FeBa12Si3S20 (#6) (at 600 K) was studied in r2SCAN+rVV10, where its cubic forces at classical thermal displacements percent of harmonic equals 26, its four phonon percent of heat carrying phonons scattering equals 12 and its tunnelling percent of conductivity equals 36.

Within DFT (r2SCAN), ScAgS2 (#164) is found to have a highest phonon frequency of 379 cm-1, a highest longitudinal phonon frequency at gamma of 376 cm-1, a mean phonon frequency of 180 cm-1, a Debye temperature of the mean phonon frequency of 345 K, a widest phonon gap of 0 cm-1 and a zero point energy of 33.4 meV/atom.